- H₂ on the bare p(2×2)-reconstructed Ge(100) surface with buckled dimers, not dissociated, surface concentration 0.78E14 cm-2: r2SCAN+rVV10 surface deformation energy 0.00 eV, molecular deformation energy on adsorption 0.00 eV, interaction energy of the deformed adsorbate and surface -0.06 eV, non-local dispersion part of the adsorption energy -0.04 eV, change in zero-point energy upon adsorption 0.03 eV, largest harmonic wavenumber of the adsorbed species 4355 cm^-1
- aniline adsorbed on a free monolayer of WS2, not dissociated, surface concentration 0.72E14 cm-2: r2SCAN+rVV10 surface deformation energy 0.00 eV, molecular deformation energy on adsorption 0.00 eV, interaction energy of the deformed adsorbate and surface -0.63 eV, non-local dispersion part of the adsorption energy -0.41 eV